First-principles data

We ran DFT-r2SCAN on monoclinic Mn$_{2}$Pd$_{4}$Pt$_{3}$ [C2/m] and found that its average QTAIM atomic volume of Mn is 10.3 Å3, its average QTAIM atomic volume of Pd is 15.3 Å3 and its average QTAIM atomic volume of Pt is 17.7 Å3.